DFT results

cleavage of the SiH2(OSiH3)–H bond in gas-phase (SiH3)2O; B2GP-PLYP-D3(BJ)//ωB97X-D3(BJ) (remark: not checked against measurements); dissociation energy at 0 K 3.86 eV
gas-phase reaction TeCl2 → TeCl + Cl; ωB97M-V//PBE0-D3(BJ) (remark: spin-orbit coupling is treated only roughly); BDE at 298 K 246.8 kJ/mol; Gibbs free energy of reaction at 298 K and 1 bar 213 kJ/mol; Gibbs free energy of reaction at 500 K and 1 bar 189 kJ/mol; Gibbs free energy of reaction at 700 K and 1 bar 166 kJ/mol
third transition state in the aqueous cleavage of the Si-Si bond of Si(SiH3)2(OH)-SiH3 (a cluster model of silicon) by F⁻, 2 further explicit waters, etchant at 1 mol/L, associative path; at this point: H transfer; ωB97M-V/SMD//B3LYP-D4; IAO partial charge of the central Si 1.11 e; charge of the departing Si atom in the intrinsic atomic orbital basis -0.09 e
Si-doped t-Hf0.5Zr0.5O2 (P42/nmc, 6.25% Si on cation sites), epitaxially strained to the (111) plane of the polar phase at +3% biaxial strain, in its own lowest-energy orientation, single Hf15Zr15Si2O64 SQS; DFT-r2SCAN (remark: the same calculation in r2SCAN+rVV10 missed its lab check; the tetragonal cell is distorted, and is tetragonal only on average); mean static dielectric constant at fixed strain 29.5; static ε_zz at fixed strain, z along the film normal and the fourfold axis at about 55° to z 22.8; smallest principal value of ε_r^S (static) 20.5; intermediate principal static dielectric constant (strain-clamped) 26.4; highest principal component of the static clamped-strain permittivity 41.7
GaN(0001) 2×2 (N adatoms, H-covered), reaction B(C2H5)3(g) + H* → B(C2H5)2* + C2H6(g) (exchange with a surface group; the molecule's C atom bonds to the surface group's H atom, and the rest of the molecule stays on the surface) at a surface N adatom, 1.05 nm² supercell; transition-state theory on rev-vdW-DF2//r2SCAN+rVV10 (remark: not checked against measurements; a higher saddle may lie on the way); log₁₀ of the first-order rate constant for crossing the barrier from an intermediate, in s⁻¹, at 700 °C 6.2; log₁₀ of the first-order rate constant for crossing the barrier from an intermediate, in s⁻¹, at 900 °C 7.4; log₁₀ of the first-order rate constant for crossing the barrier from an intermediate, in s⁻¹, at 1100 °C 8.2
amorphous Si3N4 with NH2 and NH (rearranged, 6.9 HF adsorbed per nm²), 1.16 nm² supercell; r2SCAN+rVV10 (remark: a rebuilt layer, which a real surface needn't reach; one patch of a glass that a learned potential made); mean Bader charge before the modification, lifted surface N bonded to 1 H of the added atoms -1.54 e; final mean Bader charge on lifted surface N with 1 bonds to added H -1.23 e
R-type WS2 homobilayer switching from AbA BcB to AbA CaC stacking by interlayer sliding, stacking order: bottom → top, anions: uppercase; DFT (LDA) (remark: not checked against measurements); 2D elastic stiffness constant C11 of the monolayer 158.4 N/m; 2D elastic stiffness constant C12 of the monolayer 32.1 N/m
wurtzite cadmium(II) selenide in P63mc, Ru interstitial defect, Δμ_i = 0 for all elements, relative to the elemental phases; r2SCAN+rVV10 with HSE06 band edges (remark: a lower state may be missing; not checked against measurements); defect formation energy at mid-gap 3.09 eV; favored charge state for the Fermi level at the gap center 2 e
180° wall between polar domains on the (11-20) plane of wurtzite MgSe, {11-20} inversion domain boundary, biaxially strained by +3% in the plane normal to [0001]; DFT-r2SCAN (remark: not checked against measurements); domain wall formation energy per unit area 64.9 mJ/m²; Peierls barrier of the domain wall per unit area 68.9 mJ/m²; polarization change across the domain wall 89.7 μC cm⁻²
CH2CHCHCHCHCH* → CH2CHCHCCHCH* + H* on Cu(111); rev-vdW-DF2 (remark: this method missed its lab check); activation energy from the adsorbed reactant 1.18 eV
second intermediate in the aqueous cleavage of the Si-O bond of Si(OH)2-O in the ring Si(OH)2O(Si(OH)2O)2 (a cluster model of strained SiO2) by acid hydrolysis with H3O⁺, 3 further explicit waters, etchant at 1 mol/L, associative path; at this point: adduct; ωB97M-V/SMD//B3LYP-D4; Si-O WBO (bond to leaving group) 0.36; IAO partial charge of the central Si 1.91 e; charge of the departing O atom in the intrinsic atomic orbital basis -0.85 e
HNMe2 adsorbed on bare CoSi2(111), ending in a Si-Co-Si trilayer, 0.91 intact molecules per nm²; vdW-DF2 (remark: not checked against measurements); adsorbate binding energy E_b (more negative = stronger binding) -0.84 eV
bare (100) face of TiN, reaction [C2H5O]* + Ru(tmm)(CO)3 → [C2H5O]Ru(tmm)(CO)2* + CO (Ru(tmm)(CO)3 = tricarbonyl(trimethylenemethane)ruthenium) at a full inhibitor layer of ethanol (bound by EtOH → C2H5O* + ½ H2; 6.7 per nm²), surface cell area 1.78 nm²; optB88-vdW//r2SCAN+rVV10 (remark: not checked against measurements; from a constrained structure, not a true saddle; its electronic state is in doubt); transition-state energy relative to the adsorbed state 5.54 eV
AlN(10-10), with one NH2 on each top Al and one H on each top N, after replacing 6.5 NH2 per nm² by F, removal of one surface atom as AlF3(g), 0.93 nm² supercell; r2SCAN+rVV10 (remark: not checked against measurements; an upper bound); minimum removal energy over the sites sampled, any ligands coming from the surface 7.87 eV
baddeleyite-type hafnium(IV) oxide, pair made of F replacing O and a H interstitial defect, 3-fold Hf-coordinated O site, mean distance 2.08 Å, total magnetic moment 0 μB for q = +2 and 1 μB for q = +1; DFT-r2SCAN (remark: one charge is never the lowest (negative U); the pair isn't bound at some charges; from an extrapolated curve; such values missed their lab check); relaxation energy in charge state +1, from the equilibrium geometry of charge state +2 0.54 eV; HR factor, q = +1, starting at the q = +2 geometry 17
Cu(dmap) adsorbed on Al-terminated θ-CuAl2(001), dmap: 1-dimethylamino-2-propoxide; rev-vdW-DF2; sum of net atomic Bader charges over the adsorbate -1.43 e; work function change upon adsorption at one adsorbate per 1.46 nm² -1.09 eV; highest unscaled harmonic adsorbate frequency ω_max 3047 cm^-1
hydroxylated α-Al2O3(0001) (15.3 bridging OH/nm²), ordered monolayer of the silanetriol C2H8O3Si (O-H* + R-Si(OH)3 → O-Si(OH)2R* + H2O, R = ethyl), 5.11 molecules per square nanometre, with 1 in the computational cell; r2SCAN+rVV10 on rev-vdW-DF2 geometries (remark: not checked against measurements; the silanes aren't cross-linked); grafting energy per molecule from the vapour onto the ungrafted surface (favourable when negative) -0.15 eV
cubic HfN (hafnium(III) nitride) in Fm-3m, Ti interstitial migration; RPBE on r2SCAN geometries (remark: not checked against measurements); migration energy for three-dimensional diffusion 0.76 eV; solution energy at the highest saddle point, relative to bulk Ti 9.60 eV
electron-attachment-induced cleavage of vapor-phase SiFBr2 into neutral SiBr2 and the atomic fluorine anion; PBE0-D3(BJ)//ωB97X-D3(BJ) (remark: not checked against measurements); thermochemical threshold at 0 K 1.41 eV
hexagonal Ru (elemental ruthenium) in P63/mmc, Al randomly substituted for Ru, c = 3.1/100 per lattice site; r2SCAN on PBEsol geometries; N(E_F) 0.78 states/(eV atom)
an In dangling bond (backed by two P and one O) near the interface of Al2O3 on In-terminated InP(001), 0.3 Å into the InP from interface 2, the lower cation-terminated (001) face of InP against Al2O3; DFT-HSE06 (remark: one site in one model; this method missed its lab check); isotropic hyperfine coupling constant A_iso of the 115In nucleus with the most spin density, charge state 0 6077.3 MHz
amorphous SiO2 with 4.1 OH/nm², dicarbonyl(cyclopentadienyl)(ethyl)ruthenium adsorbed, surface cell area 1.45 nm²; transition-state theory on ωB97M-V//r2SCAN+rVV10 (remark: not checked against measurements; one patch of a glass that a learned potential made; the slab has a lower form); Arrhenius activation energy of molecular desorption at 250 °C 0.91 eV; lg(k_des/s⁻¹), molecular desorption, T = 150 °C 8.3; lg(k_des/s⁻¹), molecular desorption, T = 250 °C 10.4; lg(k_des/s⁻¹), molecular desorption, T = 350 °C 11.8; lg(k_des/s⁻¹), molecular desorption, T = 450 °C 12.8
NiSi in Pnma, Cu on Ni's site, rich limits set by the pure elements or spontaneous vacancies, ignoring other compounds; DFT-r2SCAN (remark: not checked against measurements); Cu impurity formation energy in the Ni-rich limit, referenced to bulk Cu 1.36 eV; Cu impurity formation energy in the Si-rich limit, referenced to bulk Cu 0.42 eV
3-layer stack of WSi2N4 in AbBcBbA BaAcAaB AbBcBbA stacking, stacking order: bottom → top, anions: uppercase; HSE06 on r2SCAN+rVV10 geometries (remark: not checked against measurements); contribution of layer 2 from the bottom to the conduction band minimum 78 %; contribution of layer 3 from the bottom to the conduction band minimum 11 %